Crystal & Symmetry & Case & Method & Remark & Result \\
\hline
zirconia & #29 & Pd dopant on a Zr site (Pd$_\text{Zr}$), in the growth that favours it most, with chemical potentials relative to the elements of -0.08 eV for Pd and -8.99 eV for Zr & r2SCAN with HSE06 band edges & a lower state may be missing; not checked against measurements & formation energy with Fermi level at valence band top (charge +2) 0.73 eV \\
SiO$_{2}$(101) surface (α-cristobalite) bearing 4.9 OH/nm² as single silanols & - & reaction O-Hf(NEtMe)3* → O-HfH(NEtMe)2* + MeN=CHMe (β-hydride elimination; following O-H* + Hf(NEtMe)4 → O-Hf(NEtMe)3* + HNEtMe; the grafted Hf is bonded to one O and one OH of the surface), 1.63 nm² cell & r2SCAN+rVV10 & - & length of the new Hf-H bond in the product 1.93 Å \\
interstitial Co in amorphous CaMgSi$_{2}$O$_{6}$ & - & Fermi level at mid-gap & DFT-r2SCAN & not checked against measurements; a learned potential made the glass & most stable charge state 2 e \\
amorphous In-Ga-Zn oxide (In:Ga:Zn = 4:2:3) & - & Zn atom (bonded to 5 O; 2.38 Å from the defect) at interstitial H (charge +1; as a hydroxyl; nearest metals Zn at 2.4 Å, In at 2.5 Å, Zn at 2.5 Å, In at 2.6 Å and In at 2.6 Å) & HSE06 on r2SCAN geometries & such values missed their lab check; a learned potential made the glass & quadrupole coupling C_Q of ⁶⁷Zn -20.1 MHz \\
the reaction SiCl3CH3* → CH3* + SiCl3* on Si-terminated Mo3Si(110) & - & - & r2SCAN+rVV10//rev-vdW-DF2 & not checked against measurements & reaction energy (each species adsorbed separately) -0.56 eV \\
hydroxylated (0001) surface of α-Al$_{2}$O$_{3}$ with a bridging OH density of 15.3 nm⁻² & - & Cl atom (bonded to Mo; one of 3 alike) of intact adsorbed MoOCl4, coverage 0.73 per nm² & PBEsol ΔSCF on r2SCAN+rVV10 geometries & its lab check passed, but had no case like this; a bond of the surface opens; less sure, as electrons probably drifted into a level that the hole pulls down; a charge-transfer final state, so the main line may lie higher & core-level Cl 2p3/2 binding energy (from the vacuum level of the adsorbate-free surface, calibrated to one measured line) 202.65 eV \\
Si$_{2}$H$_{6}$(ads) → 2 SiH$_{3}$(ads) on Mo(110) with 5.3 preadsorbed Cl atoms per nm² & - & 1.12 nm² cell & RPBE//rev-vdW-DF2 & the layer rearranges into a higher form than its reference, and a lower one may exist & reverse activation barrier from the separately adsorbed products 1.18 eV; energy of the transition state relative to the gas-phase reactant -0.80 eV \\
aqueous conversion of [CrO2(O2)(OH)]⁻ (roughly trigonal bipyramidal, singlet, ligand bound by 2 O) to [CrO3(HO2)]⁻ (tetrahedral, singlet, ligand bound by 1 O, protonated at O) & - & balanced by liquid water; ligand, in any protonation state: peroxide & LC-ωPBE-D3(BJ)/SMD//B3LYP-D4 with no outer waters & not checked against measurements & standard Gibbs energy change at 25 °C 11.6 kJ/mol \\
4H-silicon carbide & - & Ir dopant on a Si site (Ir$_\text{Si}$), in its lowest form at each charge & DFT-HSE06 & not checked against measurements & lowest principal value of the elastic dipole (positive if it expands the crystal) (charge 0) 6.1 eV; middle principal value of the elastic dipole (positive if it expands the crystal) (charge 0) 6.1 eV; highest principal value of the elastic dipole (positive if it expands the crystal) (charge 0) 13.3 eV \\
the gas-phase dissociative ionization e⁻ + GaHMeCl → GaHCl⁺ + CH3 + 2 e⁻ & - & - & CCSD(T)//ωB97X-D3(BJ) & not checked against measurements & thermochemical threshold energy at 0 K 10.76 eV \\
amorphous Si3N4 with 4.3 NH2 and 4.3 NH per nm² & - & reaction C3H7Cl2Si* + H2 → C3H8Cl2Si + H* at a full inhibitor layer of trichloro(propyl)silane (bound by Si(nPr)Cl3 + H* → SiC3H7Cl2* + HCl; 2.6 per nm²), 1.16 nm² cell, gas at 10 Pa & transition-state theory on HSE06-D3(BJ)//r2SCAN+rVV10 & r2SCAN+rVV10 missed its lab check on layers' densities and losses; a higher saddle may lie on the way; its edge-sharing tetrahedra may be unusually reactive; one patch of a glass that a learned potential made; the loss may only thin the layer; the slab has a lower form & log10 of the net rate per site in s⁻¹, ignoring competing reactions (150 °C) -21.5; log10 of the net rate per site in s⁻¹, ignoring competing reactions (250 °C) -16.9; log10 of the net rate per site in s⁻¹, ignoring competing reactions (350 °C) -13.8; log10 of the net rate per site in s⁻¹, ignoring competing reactions (450 °C) -11.6 \\
SiF$_{2}$CH$_{3}$* dissociation into CH$_{3}$* and SiF$_{2}$* on Ru(0001) & - & - & harmonic transition-state theory on r2SCAN+rVV10//rev-vdW-DF2 & the same calculation in rev-vdW-DF2 missed its lab check on barriers & log10 of the forward rate constant in s⁻¹ (200 °C) 9.6; log10 of the forward rate constant in s⁻¹ (300 °C) 10.1; log10 of the forward rate constant in s⁻¹ (400 °C) 10.4; log10 of the backward rate constant in s⁻¹ (300 °C, per site at unit coverages) 6.6 \\
SiF + SiH$_{3}$ dissociation channel of the isolated Si(SiH$_{3}$)F molecule & - & - & ωB97M-V//ωB97X-D3(BJ) & not checked against measurements & bond dissociation energy at 0 K 2.45 eV \\
IrAl & #221 & isolated [100] wire in vacuum, 1.47 nm in diameter,, 38 atoms per repeat, as Al19Ir19 & PBEsol + non-self-consistent spin-orbit coupling on rescaled r2SCAN geometries & - & density of states at the Fermi level 0.377 states/(eV atom) \\
gas-phase fragmentation [CuHCl]⁺ (rearranged structure) → H⁺ + CuCl & - & - & ωB97M-V//ωB97X-D3(BJ) & not checked against measurements & dissociation energy at 0 K 7.64 eV \\
O$_{2}$ adsorbed on the Rh(111) surface precovered with 11.9 × 10^14 O atoms/cm² & - & 1.01 nm² cell & rev-vdW-DF2 & - & net Bader charge on the adsorbate -0.59 e; work function change on adsorption 0.01 eV; highest harmonic wavenumber of the adsorbate 830 cm-1 \\
water-mediated B–F bond cleavage in aqueous [B(OH)$_{2}$F–F]⁻ & - & 3 further explicit waters, in pure water, dissociative path & DLPNO-CCSD(T)/CBS//B3LYP-D4 plus ωB97M-V/SMD solvation & this method missed its lab check & Gibbs energy of the reactant complex relative to the separated reactants (25 °C) 14.5 kJ/mol; Gibbs energy of the first transition state relative to the separated reactants (B-F breaks, 25 °C) 62.8 kJ/mol; Gibbs energy of the intermediate relative to the separated reactants (with the bond broken and nothing in its place, 25 °C) 27.9 kJ/mol; Gibbs energy of the second transition state relative to the separated reactants (B-O forms, 25 °C) 64.4 kJ/mol; Gibbs energy of the product complex relative to the separated reactants (25 °C) 39.3 kJ/mol \\
free-standing brookite TiO$_{2}$(010) slab with 8 cation layers & - & indexed on a 9.2 × 5.4 × 5.1 Å cell, bare & one-shot HSE06 on r2SCAN+rVV10 orbitals and geometries & not checked against measurements; one-shot gaps come out too wide in this compound; the k-mesh can miss a band edge & electron affinity (mean of both faces) 3.75 eV; computed band gap (counting any surface states) 4.47 eV \\
Ga DB (As_2O back-bonded) near Al$_{2}$O$_{3}$/GaAs(001) with Ga termination & - & 0.8 Å into the GaAs from interface 1, the upper cation-terminated (001) face of GaAs against Al2O3, total charge 0, reaction: Ga-H + HF → Ga-F + H2 & RPBE & one path at one site in one model; the products have a lower arrangement; not checked against measurements & reverse barrier 1.25 eV \\
monoclinic hafnium oxide & #14 & F dopant on an O site (F$_\text{O}$), charge 0, spin 1/2, on the O site with 3 Hf at a mean 2.08 Å, about C1 symmetry, nucleus: F with 3 Hf at 2.18 to 2.26 Å and 1 O at 2.48 Å, part of the defect, 2.21 Å from the atom with the most spin & DD-PBE0 on HSE06 geometries & - & isotropic ¹⁹F hyperfine coupling a 11.9 MHz; axial ¹⁹F hyperfine coupling b (A∥ = a + 2b) 5.09 MHz; net spin on the atom (in its Voronoi cell) 0.009 electrons \\
OSG (SiCOH) with one methyl group per Si atom (modeled as Si$_{22}$C$_{22}$O$_{33}$H$_{66}$) & - & one CH4 molecule, at one cell's bottleneck, centred 1.79 Å from the nearest atom of the undisturbed glass, closest contact H to O 2.25 Å & r2SCAN+rVV10 & the glass is a bond-switching model; one of the path's saddles is unconfirmed, so the barrier may be too low; a lower path may be missing & length of the hop over the barrier 2.5 Å; largest net move of an atom of the glass in the hop over the barrier 2.2 Å; barrier of that single hop from its shallower side (at coarser settings) 0.02 eV; barrier of that single hop from its deeper side (at coarser settings) 0.17 eV \\
the gas-phase reaction B(OEt)3 + HF → BF(OEt)2 + EtOH & - & - & ωB97M(2)//PBE0-D3(BJ) & not checked against measurements & reaction enthalpy at 298 K -9.7 kJ/mol \\
F/Si(100)-(2×1) (1 ML, one F per dimer atom) & - & surface Si atom (bonded to F and 2 Si, and to F of the adsorbate; 1.4 Å below the adsorbate-free surface's top heavy atom; one of 2 alike) beside reacted F2 (split into 2 × F (on Si)), coverage 0.85 per nm² & r2SCAN ΔSCF on r2SCAN+rVV10 geometries & other products may be lower & core-level Si 2p3/2 binding energy (from the vacuum level of the adsorbate-free surface, calibrated to one measured line) 107.76 eV; core-level Si 2p3/2 binding-energy shift (relative to the substrate's own line) 2.21 eV; initial-state part of the Si 2p3/2 shift (relative to the substrate's own line) 1.27 eV; final-state (screening) part of the Si 2p3/2 shift (relative to the substrate's own line) 0.94 eV \\
Al interstitial migrating along the Σ3 (112)[1-10] symmetric tilt boundary of a bicrystal of CsCl-type RhAl & - & - & RPBE & not checked against measurements & segregation energy from the same defect in bulk RhAl (negative if bound) -2.84 eV \\
Ru$_{65}$B$_{35}$ with an amorphous structure & - & melt-quenched & LDA on PBEsol geometries & a learned potential made the glass & density of states at the Fermi level 0.74 states/(eV atom) \\
S in place of an interfacial Sc atom in the Al$_{3}$Sc(111)/Ti(0001) coincidence cell & - & one solute atom per 0.87 nm², matched at 1:4 surface cells, rotated by 0°, Ti strained by -1.6% and -1.6% & DFT-r2SCAN & this method missed its lab check; an idealized interface, with no sites tried inside the Ti; the conductor would break within itself first & Rice-Wang change in the work of separation per solute atom (negative if embrittling) (solute on the Al3Sc fracture surface) 0.43 eV; change in the work of separation per area (solute on the Al3Sc fracture surface) 0.08 J/m² \\
gallium arsenide & - & Cu interstitial (Cu$_\text{i}$), charge +1, atom: As with 1 Cu at 2.50 Å and 4 Ga at 2.50 Å, 2.5 Å from the defect & PBEsol ΔSCF on r2SCAN geometries & such values missed their lab check; one k-point can split like atoms by about 0.3 eV & core-level As 3d binding-energy shift (relative to the perfect crystal) 0.30 eV \\
clean MgO(100) & - & C atom (bonded to 3 H and N; one of 4 alike) of intact adsorbed Zr(NEtMe)4, coverage 0.71 per nm² & PBEsol ΔSCF on r2SCAN+rVV10 geometries & not checked against measurements & core-level C 1s binding-energy shift (relative to C bonded to 3 H and N in gaseous Zr(NEtMe)4) -0.83 eV \\
lone Ag adatom on TiN(111) with a complete NH adlayer where the next N atoms would sit & - & unreacted with the surface & RPBE & the same calculation in r2SCAN+rVV10 missed its lab check; an idealized termination & binding energy against the free atom (positive if bound) 0.33 eV \\
wz-AlN with a cation-site Lu concentration of 33.3% & - & stress-free, one quasi-random Al32Lu16N48 cell & DFT-HSE06 & - & longitudinal sound speed along c at open circuit 6.61 km/s \\
In-Ga-Zn oxide (amorphous, 10:1:1 metal atomic ratio) & - & O atom (bonded to 3 In and 1 Zn; 3.75 Å from the defect) at interstitial H (charge -1; as a hydroxyl; nearest metals In at 2.6 Å, In at 2.7 Å, In at 2.7 Å, In at 2.8 Å and In at 2.9 Å) & LAK on r2SCAN geometries & such values missed their lab check; a learned potential made the glass; it may ionize in a larger cell; metals trap two of the electrons, and in HSE06 such forms are almost never as stable as charge +1; the sign means little, as η is near 1 & quadrupole coupling C_Q of ¹⁷O 2.66 MHz \\
a-InGaZnO$_{4}$ at a low density of 5.24 g/cm³ & - & Ga atom (bonded to 5 O; 3.92 Å from the defect) at interstitial H (charge -1; as H on metal; nearest metals Zn at 1.7 Å, Zn at 1.8 Å, In at 3.1 Å, In at 3.4 Å and Zn at 3.7 Å) & LAK on r2SCAN geometries & such values missed their lab check; a learned potential made the glass; the structure isn't a minimum in HSE06; usually not the lowest form at this charge; includes a lasting rearrangement of the glass & quadrupole coupling C_Q of ⁷¹Ga -14.6 MHz \\